According to RPBE//rev-vdW-DF2, the reaction Mo(N(CH3)2)4* → Mo(N(CH3)2)3* + N(CH3)2* on Mo(321) precovered with 10.8 O per nm² (supercell area of 1.67 nm²) (remark: the layer rearranges into a higher form than its reference, and a lower one may exist; the barrier may be far too high, as the path may not begin at the reactant's lowest pose) has an intrinsic activation energy of the surface step, from the adsorbed reactant of 0.75 eV.

At the rev-vdW-DF2 level, Ir(CH2CHCH2)3* → Ir(CH2CHCH2)2(CH2CCH2)* + H* on Ir(111) precovered with 3.7 NH/nm² (supercell area of 1.61 nm²) (remark: this method missed its lab check on clean surfaces' barriers; the layer rearranges into a lower form than its reference; counts from the reactant's rearranged layer; the top may be too high, as its layer is in a higher form than the reactant's; the search may have missed a lower arrangement of the layer; the barrier may be too low, as DFT didn't follow the whole path) shows an intrinsic activation energy of the surface step, from the adsorbed reactant of 0.33 eV.

According to r²SCAN+rVV10//rev-vdW-DF2, the reaction N2H4* → 2 NH2* on Ru(0001) precovered with 5.9 O per nm² (1.02 nm² cell) (remark: the same calculation in rev-vdW-DF2 missed its lab check on clean surfaces' barriers) has an intrinsic activation energy of the surface step, from the adsorbed reactant of 0.51 eV, an activation energy of the reverse reaction from the separately adsorbed products of 1.55 eV and a change in apparent activation energy relative to the clean surface, both measured from the gas phase of 0.03 eV.

At the rev-vdW-DF2 level, the reaction TiCpCl3* → Ti(cyclo[CCHCHCHCH])Cl3* + H* on Al-terminated Al3Ti(110) precovered with 17.1 H per nm² (supercell area of 1.4 nm²) (remark: this method missed its lab check on clean surfaces' barriers; the layer rearranges into a higher form than its reference, and a lower one may exist; the surface itself rearranges; the search may have missed a lower arrangement of the layer) shows an intrinsic activation energy of the surface step, from the adsorbed reactant of 1.22 eV.

At the optB88-vdW//rev-vdW-DF2 level, the reaction Al(C2H5)(acac)* → Al(acac)* + C2H5* on Al/Ru-terminated RuAl(110) (acac: acetylacetonate) (remark: the same calculation in rev-vdW-DF2 missed its lab check) shows an intrinsic activation energy of the surface step, from the adsorbed reactant of 0.40 eV.

At the RPBE//rev-vdW-DF2 level, the reaction AlCpCl2* → AlCl2* + (Cp)* on Al-terminated NiAl(100) (remark: an adsorbate's ring lies on the surface, and has nearly left its metal) shows an intrinsic activation energy of the surface step, from the adsorbed reactant of 0.06 eV.

At the rev-vdW-DF2 level, the SiH3SiHSiH3–H bond-breaking step Si3H8* → SiH3SiHSiH3* + H* on Si-terminated TaSi2(10-12) with 7.9 CH3O nm⁻² preadsorbed (supercell area of 1.53 nm²) (remark: this method missed its lab check on clean surfaces' barriers; the surface itself rearranges; the layer rearranges into a lower form than its reference; an adsorbed state may be short-lived; it may split as it lands; the layer has a lower arrangement that the search missed; counts from the reactant's rearranged layer; the top may be too high, as its layer is in a higher form than the reactant's; the search may have missed a lower arrangement of the layer; may include a further rebuilding of the surface; getting through the layer probably has a higher barrier; only an estimate, as no saddle converged; further bonds break past the saddle) shows an intrinsic activation energy of the surface step, from the adsorbed reactant of 1.52 eV.

At the rev-vdW-DF2 level, the reaction Hf(N(CH3)2)3Cp(NH)* → Hf(N(CH3)2)2Cp(NH)* + N(CH3)2* on Hf/N-terminated HfN(100) (remark: this method missed its lab check) shows an intrinsic activation energy of the surface step, from the adsorbed reactant of 0.47 eV.

At the r²SCAN+rVV10//rev-vdW-DF2 level, the reaction (Cp)* → cyclo[CCHCHCHCH]* + H* on Si-terminated NiSi2(111) precovered with 5.2 CH3 per nm² (supercell area of 1.15 nm²) (remark: the same calculation in rev-vdW-DF2 missed its lab check on clean surfaces' barriers) shows an intrinsic activation energy of the surface step, from the adsorbed reactant of 1.14 eV, an activation energy of the reverse reaction from the separately adsorbed products of 1.30 eV and a change in apparent activation energy relative to the clean surface, both measured from the gas phase of 0.48 eV.

According to optB88-vdW//rev-vdW-DF2, the reaction iPr-amd* → CH3CH(CH3)NCCH3* + CH3CH(CH3)N* on Al/Cu-terminated θ-CuAl2(101) (iPr-amd: N,N'-diisopropylacetamidinate) (remark: the same calculation in rev-vdW-DF2 missed its lab check) has an intrinsic activation energy of the surface step, from the adsorbed reactant of 1.12 eV.

At the RPBE//rev-vdW-DF2 level, the reaction CHCHCCHCHCO* → CHCHCCHCH* + CO* on Rh(100) shows an intrinsic activation energy of the surface step, from the adsorbed reactant of 0.30 eV.

At the rev-vdW-DF2 level, MeCp–SiCl3 bond breaking, cyclo[C(CH3)(SiCl3)CHCHCHCH]* → (MeCp)* + SiCl3*, on Si-terminated HfSi (210) (lattice parameters b < c < a) (remark: this method missed its lab check) shows an intrinsic activation energy of the surface step, from the adsorbed reactant of 0.88 eV and a transition-state energy relative to the gas-phase reactant of -0.33 eV.

At the RPBE//rev-vdW-DF2 level, the reaction W(C6H6)* → W(cyclo[CCHCHCHCHCH])* + H* on W(110) (remark: an adsorbate's ring lies on the surface, and has nearly left its metal) shows an intrinsic activation energy of the surface step, from the adsorbed reactant of 0.90 eV.

At the RPBE//rev-vdW-DF2 level, the reaction cyclo[C(CH3)(Si)CHCHCHCH]* → (MeCp)* + Si* on Sc/Si-terminated ScSi(010) (axes c < a < b) shows an intrinsic activation energy of the surface step, from the adsorbed reactant of 0.21 eV.

At the rev-vdW-DF2 level, the reaction CoCp(CO)2* → Co(CO)2* + (Cp)* on Co/Si-terminated CoSi(100) precovered with 6.4 Cl per nm² (supercell area of 1.56 nm²) (remark: this method missed its lab check on clean surfaces' barriers; the surface itself rearranges; the layer rearranges into a higher form than its reference, and a lower one may exist; DFT didn't follow the whole path) shows an intrinsic activation energy of the surface step, from the adsorbed reactant of 1.59 eV.

According to optB88-vdW//rev-vdW-DF2, the SiHI2–H bond-breaking step SiH2I2* → SiHI2* + H* on Si-terminated NbSi2(10-12) with 7.8 CH3O nm⁻² preadsorbed (supercell area of 1.53 nm²) (remark: the same calculation in rev-vdW-DF2 missed its lab check on clean surfaces' barriers; the surface itself rearranges; it may split as it lands; the barrier may be too high, as the path starts above the reactants' lowest state; the layer rearranges into a higher form than its reference, and a lower one may exist; the barrier may be too low, as DFT didn't follow the whole path) has an intrinsic activation energy of the surface step, from the adsorbed reactant of 1.46 eV.

According to r²SCAN+rVV10//rev-vdW-DF2, the reaction Si3H8* → SiH3SiH2* + SiH3* on Si-terminated tetragonal MoSi2(112) precovered with 9.7 CO per nm² (supercell area of 1.24 nm²) (remark: the same calculation in rev-vdW-DF2 missed its lab check on clean surfaces' barriers; the surface itself rearranges; the layer rearranges into a lower form than its reference; the layer has a lower arrangement that the search missed; counts from the reactant's rearranged layer; may include a further rebuilding of the surface; only an estimate, as no saddle converged) has an intrinsic activation energy of the surface step, from the adsorbed reactant of 2.98 eV.

At the rev-vdW-DF2 level, the reaction CH2C(OH)CHCO* → CH2C(O)CHCO* + H* on Pt(111) (remark: this method missed its lab check) shows an intrinsic activation energy of the surface step, from the adsorbed reactant of 0.61 eV and a transition-state energy relative to the gas-phase reactant of -2.31 eV.

At the r²SCAN+rVV10//rev-vdW-DF2 level, SiCl2CH3* → CH3* + SiCl2* on Si-terminated Mo5Si3(110) (remark: the same calculation in rev-vdW-DF2 missed its lab check) shows an intrinsic activation energy of the surface step, from the adsorbed reactant of 1.19 eV.

At the r²SCAN+rVV10//rev-vdW-DF2 level, the reaction Ni(Me-amd)2* → Ni(Me-amd)* + Me-amd* on Ni(111) (Me-amd: N,N'-dimethylacetamidinate) (remark: the same calculation in rev-vdW-DF2 missed its lab check; the barrier may be too low, as DFT didn't follow the whole path) shows an intrinsic activation energy of the surface step, from the adsorbed reactant of 0.78 eV and a transition-state energy relative to the gas-phase reactant of -3.03 eV.

According to optB88-vdW//rev-vdW-DF2, the reaction Ni(CH2CHCH2)(Cp)* → Ni(cyclo[CCHCHCHCH])(CH2CHCH2)* + H* on Ni/Si-terminated NiSi(111) precovered with 1.7 CH2CHCH2 per nm² (1.16 nm² cell) (remark: the same calculation in rev-vdW-DF2 missed its lab check on clean surfaces' barriers; the barrier may be far too high, as the path may not begin at the reactant's lowest pose) has an intrinsic activation energy of the surface step, from the adsorbed reactant of 1.05 eV and a transition-state energy relative to the gas-phase reactant of -0.96 eV.

At the r²SCAN+rVV10//rev-vdW-DF2 level, the loss of one H atom from adsorbed CH2CH to the Co/Si-terminated CoSi2(110) surface, leaving C2H2* and H* (remark: the same calculation in rev-vdW-DF2 missed its lab check) shows an intrinsic activation energy of the surface step, from the adsorbed reactant of 0.63 eV.

At the optB88-vdW//rev-vdW-DF2 level, the reaction Ni(CH2CHCH2)2* → Ni(CH2CHCH2)* + CH2CHCH2* on Ni-terminated δ-Ni2Si(100) (axes b < a < c) precovered with 5.7 Cl per nm² (supercell area of 1.05 nm²) (remark: the same calculation in rev-vdW-DF2 missed its lab check on clean surfaces' barriers; the saddle has no imaginary mode on a rigid slab; close to its periodic image, so may depend on the cell's size) shows an intrinsic activation energy of the surface step, from the adsorbed reactant of 0.51 eV and a transition-state energy relative to the gas-phase reactant of -1.19 eV.

According to r²SCAN+rVV10//rev-vdW-DF2, the reaction AlH2(N(CH3)3)* → AlH(N(CH3)3)* + H* on Al-terminated D023-ZrAl3(110) (remark: the same calculation in rev-vdW-DF2 missed its lab check) has an intrinsic activation energy of the surface step, from the adsorbed reactant of 0.43 eV.